{"formula": "antipolar ZrO2 (orthorhombic, Pbca, No. 61) with site occupancies of 3.12% Sc (cation) and 1.56% Cl (anion)", "case": "stress-free, one quasi-random Zr31ScO63Cl cell", "xc": "r²SCAN+rVV10", "effective coordination number of scandium": 6.3, "mean bond distance of Sc to its bonded neighbours [Å]": 2.146, "effective coordination number of zirconium": 6.8, "mean bond distance of Zr to its bonded neighbours [Å]": 2.151, "effective coordination number of oxygen": 3.4, "mean bond distance of O to its bonded neighbours [Å]": 2.148}